First-principles data

| formula | symmetry | case | theory | remark | result |
|---|---|---|---|---|---|
| non-crystalline Ga-Zn oxide of metal composition Ga:Zn = 1:2 | - | O atom (neighbours Ga at 1.82 Å (which has 3 O), Zn at 1.92 Å (4 O), Zn at 2.04 Å (5 O); 2.93 Å from the defect) at an O vacancy (charge +1; the missing O was bonded to 2 Ga and 2 Zn; nearest metals Zn at 1.7 Å, Ga at 1.8 Å, Ga at 2.2 Å, Zn at 2.9 Å and Ga at 3.6 Å) | LAK on r²SCAN geometries | a learned potential made the glass; this form is never the stable one in HSE06 | s-orbital spin population in the atom's PAW sphere 0.005 electrons; p-projected spin density integrated over the atomic PAW sphere 0.070 electrons |
| rutile TiO2 with 1 Mg for Ti and 1 O vacancy in 16 formula units | - | lowest arrangement found, stress-free, space group Cm, the ideal rutile cell's axes a ≤ b | r²SCAN+rVV10 | not checked against measurements | unit cell parameter a 4.592 Å; unit-cell dimension b 4.592 Å; cell length c 2.962 Å; V per formula unit 31.22 Å3; maximum deviation of the cell angles from 90° 0.8 ° |
| reaction Cu(hfac)* → Cu(CF3C(O)CC(CF3)O)* + H* on Cu(111) | - | hfac: hexafluoroacetylacetonate | harmonic transition-state theory on RPBE//rev-vdW-DF2 | - | log₁₀ of the forward rate constant kf (s⁻¹) at 200 °C -19.8; log₁₀ of the forward rate constant kf (s⁻¹) at 300 °C -14.0; log₁₀ of the forward rate constant kf (s⁻¹) at 400 °C -9.9; log10 kb (s⁻¹ per site, unit coverages) at 300 °C -0.9 |
| interstitially incorporated Pb in amorphous SiO2 | - | charge +1, mean over cells | HSE06 on r²SCAN geometries | the same calculation in r2SCAN missed its lab check; a learned potential made the glass | overall barrier to travel 10 Å from the most stable position 0.94 eV |
| gaseous IrBr(CO)3 | - | name: bromotricarbonyliridium | ωB97M-V//ωB97X-D3(BJ) | - | cation relaxation energy (E_relaxed − E_neutral geometry) -0.32 eV; ΔE_relax (anion, neutral geometry → anion geometry) -0.19 eV |
| hcp Mg | #194 | - | r²SCAN + Boltzmann transport | - | phonon-limited electrical resistivity along a at 673 K 10.2 micro-ohm cm; ρph along the c axis at 673 K 8.61 micro-ohm cm; phonon-limited electrical resistivity at 673 K, averaged over directions 9.63 micro-ohm cm |
| InSb | #216 | interstitial copper at an intrinsic stacking fault on the (111) plane, charge +1 | r²SCAN (VASP) | a relaxation didn't converge | Bader charge of Cu at the lowest-energy site in the fault 0.1 e; closest copper–antimony contact at the energetically preferred site inside the fault 2.677 Å; QTAIM charge of Cu at a site remote from the fault 0.1 e; shortest Cu–Sb bond length far from the fault 2.688 Å |
| rutile SnO2 | #136 | v_Sn center, charge -3, spin 1/2, about C1 symmetry, nucleus: Sn with 6 O at 2.01 to 2.08 Å, 2.06 Å from the atom with the most spin | DD-PBE0 on HSE06 geometries | the isotropic part lacks core polarization | ¹¹⁹Sn isotropic hyperfine parameter 242 MHz; anisotropic ¹¹⁹Sn hyperfine coupling constant b (A∥ = a + 2b) 5.27 MHz |
| layered hexagonal (held flat) GaN with Lu on 16.7% of the cation sites | - | clamped to the wurtzite phase's (0001) plane at -2% biaxial strain, one quasi-random Ga40Lu8N48 cell | r²SCAN+rVV10 | not checked against measurements | total energy relative to the wurtzite-structure film 554.2 meV per formula unit |
| amorphous In-Ga-Zn oxide (In:Ga:Zn = 1:3:2) | - | O atom (neighbours Zn at 1.85 Å (which has 4 O), Ga at 1.85 Å (4 O), Ga at 1.88 Å (4 O)), defect-free, quenched sample 4 | HSE06 ΔSCF on r²SCAN geometries | not checked against measurements; a learned potential made the glass | O 1s XPS binding energy shift vs. the mean over O atoms in the defect-free film 0.76 eV |
| Si-I | - | Ga_Si center, charge -1, no free-carrier scattering, 1e20 defects/cm³ | HSE06 (partly with r²SCAN force constants) + T-matrix and Boltzmann transport | the same calculation in r2SCAN missed its lab check on dopants that give free carriers | phonon heat conductivity at a temperature of 200 K 156 W/m-K; phonon heat conductivity at a temperature of 400 K 77.3 W/m-K; phonon heat conductivity at a temperature of 600 K 52.5 W/m-K |
| chlorinated rutile TiO2(110), with 2.6 terminal Cl and 2.6 bridging Cl per nm² | - | surface Cl atom (bonded to 2 Ti; 0.6 Å below the surface's top heavy atom; one of 3 alike) | r²SCAN+rVV10 | - | minimum bond distance r_min(Cl–Ti) 2.40 Å; max. Cl-Ti bond distance 2.44 Å |
| an O vacancy with added 2 F near the interface of amorphous HfO2 on amorphous InGa3Zn2O8 | - | 0.1 Å into the amorphous HfO2 from interface 2 | HSE06 | one site in one model; the defect moves or rebonds away from this site; a lower structure may be missing; includes a wider rearrangement of the stack; not checked against measurements | total binding energy with respect to 2 isolated F atoms (positive = stable), with the charge state held at +2 5.03 eV; −ΔE for the capture of 2 free F atoms, EF at the VBM of a-InGa3Zn2O8 5.03 eV |
| electron-attachment-induced fragmentation of vapor-phase RuF2(CO)2 into RuF(CO)2⁻ and neutral F | - | - | ωB97M-V//ωB97X-D3(BJ) | not checked against measurements; unsure, as CCSD(T) disagrees; a ground state's spin is unsure | thermochemical onset at 0 K 0.94 eV |
| amorphous In-Ga-Zn oxide (In:Ga:Zn = 3:1:2) | - | O atom (bonded to 1 In and 2 Ga; 2.56 Å from the defect) at an O vacancy holding two H (charge 0; as two H on metals; the missing O was bonded to 2 In and 1 Ga; nearest metals Ga at 1.8 Å, In at 2.1 Å, In at 2.4 Å, Ga at 3.4 Å and Zn at 3.5 Å) | HSE06 on r²SCAN geometries | such values missed their lab check; a learned potential made the glass | ¹⁷O C_Q 5.63 MHz |
| aqueous oxidation of the Ge-Ge bond of Ge(GeH3)(SiH3)(OH)-GeH3 (a cluster model of SiGe) by peracetic acid | - | 3 further explicit waters, etchant at 1 mol/L, one-step oxidation | ωB97M-V/SMD//B3LYP-D4 | this method missed its lab check; probably too high, as this functional overestimates saddles with a long O-O bond | electronic energy of the transition state relative to the separated reactants (3 Ge-O bonds form, Ge-Ge breaks and O-O breaks) 72.2 kJ/mol |
| Ni2LaSi | #166 | r2SCAN structure | PBEsol + Boltzmann transport with a constant mean free path | the same calculation in r2SCAN missed its lab check; so anisotropic that a polycrystal's value can lie far from the mean | apparent carrier conc. n_Hall at 295 K (from magnitude of avg. RH) 5.10 ×10²² cm⁻³; carrier Hall mobility normalised to a mean free path of 1 nm at 295 K 1.12 cm² V⁻¹ s⁻¹ |
| e + YCl → Y+ + Cl- + e (ion-pair production, gas phase) | - | - | CCSD(T)//ωB97X-D3(BJ) | not checked against measurements; a ground state's spin is unsure | thermochemical onset at 0 K 7.88 eV |
| the gas-phase dissociative ionization e⁻ + VOF2 → VF2 + O⁺ + 2 e⁻ | - | - | PBE0-D3(BJ)//ωB97X-D3(BJ) | not checked against measurements | thermochemical onset at 0 K 19.37 eV |
| bare Mo(110) | - | surface Mo atom (bonded to 10 Mo, and to Al of the adsorbate; level with the adsorbate-free surface's top heavy atom; one of 2 alike) beside reacted AlCl3 (split into AlCl (on Mo) and 2 × Cl (on Mo)), coverage 0.89 per nm² | PBEsol ΔSCF on r²SCAN+rVV10 geometries | its lab check passed, but had no case like this; other products may be lower | molybdenum 3d5/2 electron binding energy below the Fermi level after calibration against a single experimental peak 227.53 eV; Mo 3d5/2 BE shift from the substrate signal -0.36 eV |
| Ir | #225 | isolated 0.68 nm thick (110) slab, 5 atomic layers, with 9.5 O atoms/nm² adsorbed in an ordered layer on the top face, 300 K, current along [001] | RPBE on rescaled r²SCAN geometries | not checked against measurements | ballistic Landauer conductance per width 6.15 G₀/nm; ballistic conductance per unit cross-sectional area 0.693 ×10¹⁵ S/m²; ballistic conductance per unit area relative to bulk 0.345; CRTA conductivity divided by the bulk value at identical τ 0.145 |
| gas-phase reaction Ir(acac)(cod) + H2 → IrH(cod) + Hacac | - | acac: acetylacetonato, cod: 1,5-cyclooctadiene | ωB97M-V | - | magnitude of the imaginary frequency at the transition state 599 cm^-1; H-H distance of the breaking bond at the TS 0.927 Å; transition-state Ir-O bond length (bond being broken) 3.051 Å; length of the incipient O-H bond at the first-order saddle point 1.424 Å; length of the incipient Ir-H bond at the first-order saddle point 1.717 Å |
| Si4O5N2/Si(001) | - | Si dangling bond (backed by three Si, a model of the Pb1 centre) with added Cl near the interface, 1.1 Å into the Si from interface 2 | HISS | one site in one model; the site was built around H, so may be tight; a lower structure may be missing; not checked against measurements | ΔE_pass (molecular Cl2 reference, EF at Si midgap, negative if exothermic) -1.40 eV; passivation energy with HCl, releasing 1/2 H2 (negative if exothermic, Fermi level at Si midgap) -0.38 eV |
| 2H-WSe2 | - | As_i center | r²SCAN+rVV10 | - | nearest-neighbour As–Se distance, charge state +2 2.58 Å; nearest-neighbour As–Se distance, charge state 0 2.17 Å; nearest-neighbour As–Se distance, charge state -1 2.18 Å |
| e + VCl → V+ + Cl- + e (ion-pair production, gas phase) | - | - | B2GP-PLYP-D3(BJ)//ωB97X-D3(BJ) | not checked against measurements | thermochemical onset at 0 K 7.35 eV |
| amorphous Si3N4, surface groups: 4.3 NH2/nm² + 4.3 NH/nm² | - | reaction [C5H7O2]* + HfCl4 → Cl* + [C5H7O2]HfCl3 at a full inhibitor layer of acetylacetone (enol) (bound by Hacac + NH2* → C5H7O2* + NH3; 3.4 per nm²), less one molecule per cell,, 1.16 nm² cell | r²SCAN+rVV10 | not checked against measurements; an unconfirmed saddle; its edge-sharing tetrahedra may be unusually reactive; one patch of a glass that a learned potential made; the slab has a lower form | apparent barrier (transition state vs. separated reactants) 0.54 eV; surface reaction barrier starting from the adsorbed state 2.10 eV |
| unimolecular gas-phase decomposition of Ru(C2H4) to Ru + C2H4 | - | - | B2GP-PLYP-D3(BJ)//ωB97X-D3(BJ) | not checked against measurements; an atom's spin-orbit lowering may be too small | bond dissociation energy at 0 K 1.56 eV |
| gaseous HCNH⁺ | - | singlet, cation of: iminomethyl radical | ωB97X-D3(BJ) | - | ZPVE 0.766 eV; lowest harmonic wavenumber ν̃_min 697 cm^-1; highest normal-mode frequency (harmonic) 3644 cm^-1 |
| (101) face of low cristobalite (SiO2) bearing 4.9 F atoms per nm² | - | etch step (*O)SiF3 + H(g) → *OH + SiF3(g) (H• breaking the last Si-O back bond, from the O side; once the site has reacted with 2 HF), 1.63 nm² cell | HSE06-D3(BJ)//r²SCAN+rVV10 with a ωB97M-V cluster correction | not checked against measurements; a better way to the gas may need less | energy required to desorb the volatile reaction product 0.52 eV |
| one Cs atom on a free-standing graphene monolayer with a divacancy and 4 substitutional O at its rim | - | - | r²SCAN+rVV10 | this method missed its lab check | depth of the deepest binding site below the free-atom energy (positive if bound) 2.12 eV; penetration transition-state energy vs. free atom 4.04 eV; formation energy at the most stable site, referenced to bulk Cs -1.34 eV; E_f of the penetration transition state (μ_Cs = bulk Cs) 4.82 eV; ΔE_min (ref. adatom on pristine sheet) -0.38 eV; ΔETS for passing through the sheet (ref. adatom on pristine sheet) 5.79 eV |
| O/RhAl(110) adlayer system with atomic O on the mixed Al/Rh termination | - | 1.01 nm² cell | RPBE//rev-vdW-DF2 | not checked against measurements; the surface itself rearranges | mean energy of formation per adsorbate from O2(g) at 8.9 per nm² -2.53 eV; mean energy of formation per adsorbate from O2(g) at 9.9 per nm² -2.49 eV; mean energy of formation per adsorbate from O2(g) at 11.9 per nm² -2.31 eV |
| hydroxylated wurtzite ZnO(0001), with 5.6 bridging OH per nm² | - | surface O atom (bonded to H and 2 Zn; accepting an H bond from O; 0.2 Å above the adsorbate-free surface's top heavy atom) beside the adsorbed product of the step O-InMe2* + H2O → O-InMe(OH)* + CH4 (earlier: InMe3 binds at O-H and loses Me as CH4), coverage 0.92 per nm² | r²SCAN ΔSCF on r²SCAN+rVV10 geometries | its lab check passed, but had no case like this; the slab has an unscreened polarization field; the product may have lower forms | O 1s XPS shift due to final-state effects, measured from the substrate's own peak 1.02 eV |